First-principles data

Task: estimate the ωB97M-V//ωB97X-D3(BJ) result for the gas-phase dissociative ionization e⁻ + ZrEtCl → ZrEt⁺ (rearranged) + Cl + 2 e⁻ (remark: not checked against measurements; a ground state's spin is unsure).
Answer: thermochemical threshold energy at 0 K 11.05 eV